DFT results

With r²SCAN, we obtain for a (110)-oriented YZrCo2 surface (space group No. 123) (9.0 Å film) a work function of 3.6 eV.

With OFR2, we obtain for V3Al2C (space group P4132) an energy of formation of -0.5 eV per atom.

Calculations on NaSr3PbB3N6 (space group No. 166) with SCAN (remark: doubtful: it includes the strain energy of another functional's geometry) yield an energy of formation of -1.0 eV per atom.

With RS-DDH, we obtain for a Pt-on-Zn substitution in ZnSiO3 ilmenite (25% Pt) a calculated widest gap near the Fermi level of 4.213 eV, a calculated gap between filled and empty levels of 4.213 eV, a net spin moment of the cell of 2 μB and a largest spin moment on one atom of 1.332 μB.

Calculations on a (100)-oriented InAu3Sn surface (space group No. 59) (3.7 Å film) with SevenNet-l3i5 (machine-learned potential) yield a surface energy of 0.4 J/m².

Calculations on Sc2BiTe (space group No. 166) with r²SCAN yield an energy of formation of -1.1 eV per atom.

Calculations on a (100)-oriented Pd7GaAs2 surface (space group No. 139) (3.9 Å film) with r²SCAN+SOC yield a work function of 4.7 eV.

Calculations on a neutral Sc-on-Y antisite (6-fold site) in Y3ScO6 (space group Cmc21) (40-atom cell) with HSE yield a calculated widest gap near the Fermi level of 5.448 eV and a calculated gap between filled and empty levels of 5.448 eV.

Calculations on Ac4Cu2Ag2O4SeS3 (space group No. 42) with HSE yield a volume of 20 Å³ per atom.

Calculations on the (110) surface of RhPt2Al3 (space group P4/mmm) (10.3 Å film) with optB88-vdW yield a work function of 4.8 eV.

With r²SCAN, we obtain for a Ta-on-Hf substitution (6-fold site) in Hf3Ge2 (space group No. 127) (1 in 18) a lattice constant a of 7.104 Å, a lattice constant c of 3.684 Å, a mean distance from the doped site to its 6 nearest neighbours of 2.768 Å and a change in volume per atom of -0.859 %.

Calculations on a neutral In-on-Zn antisite (5-fold site) in Ba2AgZn3In4 (space group P-4m2) (30-atom cell, from the pure elements) with r²SCAN+D4 yield a defect formation energy of -0.4 eV.

Calculations on CaZr2Ir2 (space group Fmmm) with GGA-PBEsol yield a density of states within about 0.4 eV of the Fermi level of 0.649 states/eV per atom.

Calculations on the (100) surface of Pb4STe3 (space group C2/m) (7.3 Å film) with GGA-PBEsol yield an ionization potential of 5.0 eV.

With optB86b-vdW, we obtain for YCoGe2 (space group No. 63) (remark: doubtful: it includes the strain energy of another functional's geometry) an energy of formation of -0.7 eV per atom.

With r²SCAN, we obtain for a (001) film of AgNiO2 (about 7 Å thick (on the ordered crystal's own axes), with Au for the outermost Ag) a net moment of 0.3 μB per atom.

Calculations on RaCdSbF (space group No. 129) with DD-RSH-CAM yield a calculated widest gap near the Fermi level of 1.020 eV and a calculated gap between filled and empty levels of 1.020 eV.

Calculations on Hf substituting for Cr in C15 NbCr2 (space group Fd-3m) (6.25% Hf) with AM05 yield a density of states within about 0.4 eV of the Fermi level of 1.010 states/eV per atom.

Calculations on Ag3Hg2In3Te2Se6 (space group No. 1) with PET-MAD-S 1.6 (machine-learned potential) yield an energy of formation of -0.4 eV per atom.

Calculations on a (10-10)-oriented Sc2Mn3Ge surface (space group No. 194) (8.5 Å film) with GGA-PBEsol yield a density of states within about 0.2 eV of the Fermi level of 0.944 states/eV per atom, a spin polarisation near the Fermi level of 6.75 % and a largest spin moment on one atom of 3.299 μB.

Calculations on a neutral vacancy on the Mn sublattice in Mn2Cr3FeO8 (space group No. 166) (28-atom cell, from the pure elements) with HSE (remark: doubtful: it includes the strain energy of another functional's geometry) yield a defect formation energy of 6.6 eV.

Calculations on ordered Ba0.5Sr0.5MgIn3 (space group No. 21) with GGA-PBEsol yield a calculated band gap of 0.0 eV.

Calculations on Nb3WMo6 (space group No. 11) with HSE12s yield a density of states within about 0.4 eV of the Fermi level of 0.432 states/eV per atom.

Calculations on a two-dimensional crystal of AgCrO3F (space group No. 12) (2 layers) with DFT-LDA yield an electron affinity of 6.0 eV.

With r²SCAN+D3(BJ), we obtain for Sc substituting for Hf in HfTe2 (space group P63mc) (1 in 8) a lattice constant a of 3.975 Å, a lattice constant c of 13.66 Å, a mean distance from the doped site to its 6 nearest neighbours of 2.897 Å and a change in volume per atom of -0.410 %.

Calculations on a (11-20)-oriented LiBC surface (space group No. 194) (4.1 Å film) with vdW-DF-cx yield an ionization potential of 4.0 eV.

Calculations on a Pt-on-Co substitution in full-Heusler Co2FeAl (1 in 16) with BEEF-vdW (remark: doubtful) yield a density of states within about 0.4 eV of the Fermi level of 0.476 states/eV per atom and a spin polarisation near the Fermi level of -20.55 %.

With HSE, we obtain for Al substituting for Ga in Ta2MoGa (space group P4/mmm) (1 in 8) a substitution energy of 0.0 eV.

With r²SCAN, we obtain for EuHCl (space group P4/nmm) a bulk modulus of 45 GPa.

Calculations on In2Sb2Se3Te3 (space group C2/m) with DFT-LDA yield a calculated band gap of 0.0 eV.

Calculations on a Fe-on-Ge substitution in GeAs2Te4 (space group No. 166) (1 in 4) with r²SCAN+rVV10 yield a lattice constant a of 4.073 Å, a lattice constant c of 40.01 Å, a mean distance from the doped site to its 6 nearest neighbours of 2.806 Å and a change in volume per atom of -1.369 %.

With DFT-LDA, we obtain for a neutral Se vacancy (site 1 of 3) in Mo3VSe3Te5 (space group P3m1) (36-atom cell, from the pure elements) (remark: doubtful: it includes the strain energy of another functional's geometry) a defect formation energy of 1.4 eV.